Within HSE06, N on O's site next to interstitial Li in alpha-quartz SiO2 (P3221) (in its lowest form at each charge) (remark: not checked against measurements) is found to have a relaxation volume (charge state +1, electron reservoir at the VBM) of 7.8 Å³ and a relaxation volume for q = +1, EF at the CBM of 24.7 Å³.
Cl on C's site next to Sc on Si's site in 4H-SiC (P63mc) (in its lowest form at each charge) was studied in DD-r2SCAN (remark: not checked against measurements), where its relaxation volume (charge state +2, electron reservoir at the VBM) equals 18.4 Å³, its relaxation volume for q = +2, EF at the CBM equals 19.4 Å³, its dΔE_f/dε for (001) in-plane biaxial strain (positive in tension), q = +2, εF = 0 at the VBM equals -729 meV/% and its first derivative of the defect formation energy with respect to tensile strain, [100] uniaxial stress, q = +2, Fermi level pinned at the top of the valence band equals -291 meV/%.
Within r2SCAN, a hafnium atom occupying a gallium lattice site (Hf(Ga)) in zinc-blende GaP (in its lowest form at each charge) (remark: not checked against measurements) is found to have a relaxation volume ΔV_rel of the 0 charge state of 11.5 Å³, a (dE_f/dε_∥)_min over orientations, (001) biaxial strain, tension positive, q = 0 of -83 meV/%, a maximum dE_f/dε over defect orientations for biaxial tensile strain in the (001) plane, charge state 0 of -52 meV/%, a strain derivative of the defect formation energy for uniaxial stress along [110] (tensile strain positive), charge state 0, minimum over defect orientations of -41 meV/% and a strain derivative of the defect formation energy for uniaxial stress along [110] (tensile strain positive), charge state 0, maximum over defect orientations of -25 meV/%.
Within r2SCAN, a zinc atom occupying a gallium lattice site adjacent to a sulfur atom occupying an oxygen lattice site (Zn(Ga)–S(O)) in β-Ga₂O₃ (C2/m) (in its lowest form at each charge) (remark: not checked against measurements) is found to have a relaxation volume (charge state +3, electron reservoir at the VBM) of 18.6 Å³, a relaxation volume for q = +3, EF at the CBM of 40.2 Å³, a dΔE_f/dε for (001) in-plane biaxial strain (positive in tension), q = +3, εF = 0 at the VBM of -88 meV/% and a first derivative of the defect formation energy with respect to tensile strain, [100] uniaxial stress, q = +3, Fermi level pinned at the top of the valence band of 80 meV/%.
Zinc on a lattice site adjacent to aluminum on a lattice site (Zn(Si)–Al(Si)) in c-Si (in its lowest form at each charge) was studied in HSE06, where its relaxation volume ΔV_rel of the 0 charge state equals 9.5 Å³, its (dE_f/dε_∥)_min over orientations, (001) biaxial strain, tension positive, q = 0 equals -101 meV/%, its maximum dE_f/dε over defect orientations for biaxial tensile strain in the (001) plane, charge state 0 equals -59 meV/%, its strain derivative of the defect formation energy for uniaxial stress along [110] (tensile strain positive), charge state 0, minimum over defect orientations equals -112 meV/% and its strain derivative of the defect formation energy for uniaxial stress along [110] (tensile strain positive), charge state 0, maximum over defect orientations equals 17 meV/%.
Argon at an interstitial site (Arᵢ) in cuprite (Cu₂O) (in the lowest form on its migration path) was studied in PBEsol (remark: depends on the cell's size; not checked against measurements), where its relaxation volume ΔV_rel of the 0 charge state equals 18.7 Å³.
Within DD-r2SCAN, Sc on Zr's site next to a vacancy of O in monoclinic ZrO2 (P21/c) (in its lowest form at each charge) (remark: not checked against measurements) is found to have a relaxation volume (charge state -1, electron reservoir at the VBM) of -0.4 Å³, a relaxation volume for q = -1, EF at the CBM of -0.8 Å³, a dΔE_f/dε for (001) in-plane biaxial strain (positive in tension), q = -1, εF = 0 at the VBM of -42 meV/% and a first derivative of the defect formation energy with respect to tensile strain, [100] uniaxial stress, q = -1, Fermi level pinned at the top of the valence band of -43 meV/%.
Within DD-r2SCAN, Hf on Al's site next to Si on Al's site in α-Al2O3 (R-3c) (in its lowest form at each charge) (remark: not checked against measurements) is found to have a relaxation volume (charge state -2, electron reservoir at the VBM) of 25.8 Å³, a relaxation volume for q = -2, EF at the CBM of 9.7 Å³, a dΔE_f/dε for (001) in-plane biaxial strain (positive in tension), q = -2, εF = 0 at the VBM of -1121 meV/% and a first derivative of the defect formation energy with respect to tensile strain, [100] uniaxial stress, q = -2, Fermi level pinned at the top of the valence band of -395 meV/%.
A carbon atom occupying a phosphorus lattice site adjacent to a carbon atom occupying a phosphorus lattice site (C(P)–C(P)) in zinc-blende InP (in its lowest form at each charge) was studied in r2SCAN, where its relaxation volume (charge state +2, electron reservoir at the VBM) equals -5.0 Å³, its relaxation volume for q = +2, EF at the CBM equals 22.4 Å³, its dΔE_f/dε for (001) in-plane biaxial strain (positive in tension), q = +2, εF = 0 at the VBM equals 19 meV/%, its strain derivative of the defect formation energy for uniaxial stress along [110] (tensile strain positive), charge state +2, EF at the VBM, minimum over defect orientations equals -5 meV/% and its maximum strain derivative of the defect formation energy over orientations, uniaxial tension along [110], charge state +2, Fermi level at the VBM equals 25 meV/%.
Ga on Sn's site next to Sb on Sn's site in rutile SnO2 (P42/mnm) (in its lowest form at each charge) was studied in HSEsol (remark: not checked against measurements), where its relaxation volume ΔV_rel of the 0 charge state equals -7.3 Å³, its dE_f/dε for biaxial strain in the (001) plane, tension positive, q = 0 equals 91 meV/% and its dE_f/dε (uniaxial stress ∥ [100], tensile ε > 0, q = 0) equals 18 meV/%.
Within r2SCAN, He bound to a monovacancy in W (Pm3̄n) (the lowest of the inequivalent W sites, He next to 14 W) (remark: rough, from a coarse k-mesh) is found to have a V_rel of -3.9 Å³.
Within DD-r2SCAN, Rh on Ge's site in rutile GeO2 (P42/mnm) (in its lowest form at each charge) (remark: not checked against measurements) is found to have a relaxation volume (charge state +1, electron reservoir at the VBM) of 3.4 Å³ and a relaxation volume for q = +1, EF at the CBM of 11.7 Å³.
Within r2SCAN, hydrogen at an interstitial site adjacent to a titanium atom occupying a silicon lattice site (Hᵢ–Ti(Si)) in β-Si₃N₄ (in its lowest form at each charge) (remark: not checked against measurements) is found to have a relaxation volume (charge state +1, electron reservoir at the VBM) of 8.9 Å³, a relaxation volume for q = +1, EF at the CBM of 11.2 Å³, a dΔE_f/dε for (001) in-plane biaxial strain (positive in tension), q = +1, εF = 0 at the VBM of -208 meV/%, a strain derivative of the defect formation energy for uniaxial stress along [100] (tensile strain positive), charge state +1, EF at the VBM, minimum over defect orientations of -88 meV/% and a maximum strain derivative of the defect formation energy over orientations, uniaxial tension along [100], charge state +1, Fermi level at the VBM of -43 meV/%.
An oxygen vacancy adjacent to a strontium atom occupying a hafnium lattice site (V(O)–Sr(Hf)) in Hf1 O2 (Pca2₁) (in its lowest form at each charge) was studied in HSE06 (remark: not checked against measurements), where its relaxation volume (charge state -2, electron reservoir at the VBM) equals 11.0 Å³, its relaxation volume for q = -2, EF at the CBM equals 8.2 Å³, its dΔE_f/dε for (001) in-plane biaxial strain (positive in tension), q = -2, εF = 0 at the VBM equals -189 meV/% and its first derivative of the defect formation energy with respect to tensile strain, [100] uniaxial stress, q = -2, Fermi level pinned at the top of the valence band equals -20 meV/%.
Within DD-r2SCAN, Be on B's site next to C on B's site in BN (F-43m) (in its lowest form at each charge) (remark: not checked against measurements) is found to have a relaxation volume ΔV_rel of the 0 charge state of 1.0 Å³, a (dE_f/dε_∥)_min over orientations, (001) biaxial strain, tension positive, q = 0 of -54 meV/%, a maximum dE_f/dε over defect orientations for biaxial tensile strain in the (001) plane, charge state 0 of -35 meV/%, a strain derivative of the defect formation energy for uniaxial stress along [110] (tensile strain positive), charge state 0, minimum over defect orientations of -32 meV/% and a strain derivative of the defect formation energy for uniaxial stress along [110] (tensile strain positive), charge state 0, maximum over defect orientations of -17 meV/%.
C on Ge's site next to a vacancy of Ge in diamond-cubic Ge (Fd-3m) (in its lowest form at each charge) was studied in DD-r2SCAN (remark: the spin is unsure), where its relaxation volume (charge state -1, electron reservoir at the VBM) equals -30.7 Å³, its relaxation volume for q = -1, EF at the CBM equals -38.5 Å³, its dΔE_f/dε for (001) in-plane biaxial strain (positive in tension), q = -1, εF = 0 at the VBM equals 184 meV/%, its strain derivative of the defect formation energy for uniaxial stress along [110] (tensile strain positive), charge state -1, EF at the VBM, minimum over defect orientations equals 42 meV/% and its maximum strain derivative of the defect formation energy over orientations, uniaxial tension along [110], charge state -1, Fermi level at the VBM equals 139 meV/%.
Within DD-r2SCAN, a magnesium atom occupying a gallium lattice site adjacent to a cadmium atom occupying a gallium lattice site (Mg(Ga)–Cd(Ga)) in hexagonal GaN (in its lowest form at each charge) (remark: the pair may not be bound; not checked against measurements) is found to have a relaxation volume (charge state -2, electron reservoir at the VBM) of 12.2 Å³, a relaxation volume for q = -2, EF at the CBM of 0.1 Å³, a dΔE_f/dε for (001) in-plane biaxial strain (positive in tension), q = -2, εF = 0 at the VBM of -210 meV/%, a strain derivative of the defect formation energy for uniaxial stress along [100] (tensile strain positive), charge state -2, EF at the VBM, minimum over defect orientations of -72 meV/% and a maximum strain derivative of the defect formation energy over orientations, uniaxial tension along [100], charge state -2, Fermi level at the VBM of -68 meV/%.
Within r2SCAN, iodine trapped by the carbon vacancy in C1 Ta1 (Fm3̄m) (I next to 6 Ta and 12 C) (remark: rough, from a coarse k-mesh) is found to have a V_rel of 22.1 Å³.
Within DD-r2SCAN, P on Si's site next to a vacancy of Si in ZrSiO4 (I41/amd) (in its lowest form at each charge) (remark: not checked against measurements) is found to have a relaxation volume (charge state -3, electron reservoir at the VBM) of 10.5 Å³, a relaxation volume for q = -3, EF at the CBM of -2.4 Å³, a dΔE_f/dε for (001) in-plane biaxial strain (positive in tension), q = -3, εF = 0 at the VBM of -157 meV/%, a strain derivative of the defect formation energy for uniaxial stress along [100] (tensile strain positive), charge state -3, EF at the VBM, minimum over defect orientations of -76 meV/% and a maximum strain derivative of the defect formation energy over orientations, uniaxial tension along [100], charge state -3, Fermi level at the VBM of -73 meV/%.
Within r2SCAN, nitrogen hopping between interstitial positions in Al1 C1 V2 (P6₃/mmc) (at the highest saddle for diffusion within the (001) plane, N next to 2 Al and 1 V) (remark: rough, from a coarse k-mesh) is found to have a V_rel of 5.6 Å³.
Within r2SCAN, Cu on Ga's site next to Si on As's site in zinc-blende GaAs (F-43m) (in its lowest form at each charge) (remark: the pair may not be bound) is found to have a relaxation volume (charge state -3, electron reservoir at the VBM) of -2.4 Å³, a relaxation volume for q = -3, EF at the CBM of -55.6 Å³, a dΔE_f/dε for (001) in-plane biaxial strain (positive in tension), q = -3, εF = 0 at the VBM of 12 meV/%, a strain derivative of the defect formation energy for uniaxial stress along [110] (tensile strain positive), charge state -3, EF at the VBM, minimum over defect orientations of 5 meV/% and a maximum strain derivative of the defect formation energy over orientations, uniaxial tension along [110], charge state -3, Fermi level at the VBM of 7 meV/%.
Within HSE06, Ge on Y's site next to Hf on Y's site in cubic Y2O3 (Ia-3) (in its lowest form at each charge) (remark: not checked against measurements) is found to have a relaxation volume ΔV_rel of the 0 charge state of -3.7 Å³, a (dE_f/dε_∥)_min over orientations, (001) biaxial strain, tension positive, q = 0 of -24 meV/%, a maximum dE_f/dε over defect orientations for biaxial tensile strain in the (001) plane, charge state 0 of 77 meV/%, a strain derivative of the defect formation energy for uniaxial stress along [110] (tensile strain positive), charge state 0, minimum over defect orientations of -19 meV/% and a strain derivative of the defect formation energy for uniaxial stress along [110] (tensile strain positive), charge state 0, maximum over defect orientations of 66 meV/%.
Within r2SCAN, I bound to a monovacancy in Al (Fm3̄m) (I next to 12 Al) (remark: rough, from a coarse k-mesh) is found to have a V_rel of 14.6 Å³.
Within HSE06, a lithium atom occupying a magnesium lattice site adjacent to an aluminum atom occupying a magnesium lattice site (Li(Mg)–Al(Mg)) in rock-salt MgO (in its lowest form at each charge) (remark: not checked against measurements) is found to have a relaxation volume ΔV_rel of the 0 charge state of -4.8 Å³, a (dE_f/dε_∥)_min over orientations, (001) biaxial strain, tension positive, q = 0 of 66 meV/%, a maximum dE_f/dε over defect orientations for biaxial tensile strain in the (001) plane, charge state 0 of 75 meV/%, a strain derivative of the defect formation energy for uniaxial stress along [110] (tensile strain positive), charge state 0, minimum over defect orientations of 30 meV/% and a strain derivative of the defect formation energy for uniaxial stress along [110] (tensile strain positive), charge state 0, maximum over defect orientations of 41 meV/%.